- amorphous SiO2 with 4.1 F per nm², inhibitor layer of (dimethylamino)trimethylsilane (bound by SiMe3(NMe2) → SiC3H9* + C2H6N*, opening a bond of the surface), 1.45 nm² cell: rev-vdW-DF2//r2SCAN+rVV10 (remark: r2SCAN+rVV10 missed its lab check on layers' densities and losses; one more molecule would fit; one patch of a glass that a learned potential made; sensitive to the site; the slab has a lower form; this layer may not form) saturation coverage (until sites run out or further molecules gain over 1.5 eV less than the first) 0.7 molecules per nm²
- clean (111) facet of Cu, inhibitor layer of aniline (bound by aniline → C6H6N* + ½ H2), 1.48 nm² surface unit cell: r2SCAN+rVV10 (remark: this method missed its lab check on layers' densities and losses; the full layer is unfavourable at 200 °C and 100 Pa) saturation coverage (until sites run out or further molecules gain over 0.5 eV less than the first) 5.4 molecules per nm²